a single Pd adatom on bare GaAs(110) by r2SCAN+rVV10 (remark: this method missed its lab check on barriers; it lies within the top layers, so is no ordinary adatom; the saddle lies beneath the surface) => surface migration energy by the hopping mechanism, second easiest direction 1.082 eV